1. tetragonal (P42/nmc) HfO2 with Sr on 3.12% of the cation sites and Nb on 6.25% of the cation sites, stress-free, one quasi-random Hf29Nb2SrO64 cell: DFT-LDA (remark: the same calculation in r2SCAN+rVV10 missed its lab check; the tetragonal cell is distorted, and is tetragonal only on average) mean static permittivity (at fixed strain) 29.8, lowest principal static permittivity (at fixed strain) 23.7, middle principal static permittivity (at fixed strain) 31.3, highest principal static permittivity (at fixed strain) 34.5
2. Gd,F-codoped t-HfO2 (P42/nmc) with 12.5% Gd on the cation sublattice and 6.25% F on the anion sublattice, zero stress, one Hf28Gd4O60F4 special quasirandom structure (SQS): DFT-LDA (remark: the same calculation in r2SCAN+rVV10 missed its lab check; the tetragonal cell is distorted, and is tetragonal only on average) mean static permittivity (at fixed strain) 46.3, lowest principal static permittivity (at fixed strain) 21.5, middle principal static permittivity (at fixed strain) 34.7, highest principal static permittivity (at fixed strain) 82.8